Simulation summary

L12 Cu₃Pd in Pm3̄m, (311) slab, thickness t = 6.6 Å / HSE06 / work function 4.55 eV
Pb₃S₂I₂ in C2/m, (110) slab, thickness t = 12.3 Å / PBEsol / surface energy 0.25 J/m2
AgOF in C2/m / LDA / density of states within about 0.2 eV of the Fermi level 0.746 states/eV per atom
IrSnSe4 in C2/m, sheet, 1 layer / optB86b-vdW / density of states within about 0.2 eV of the Fermi level 0.835 states/eV per atom
AuGeP2 in I-42d, (110) surface, 5.9 Å film / PBEsol / calculated band gap 0.00 eV
AlTi₃C in Cmcm, neutral Al self-interstitial (Alᵢ), 30-atom host supercell / r2SCAN / largest shift of a host atom 0.678 Å
Au₃Pt in I4/mmm / r2SCAN+SOC / density of states within about 0.2 eV of the Fermi level 0.254 states/eV per atom
Ac₃O₄I in P4/mmm, neutral Xe interstitial defect (Xeᵢ), 32-atom host supercell / HLE16 / calculated widest gap near the Fermi level 4.393 eV / calculated gap between filled and empty levels 4.393 eV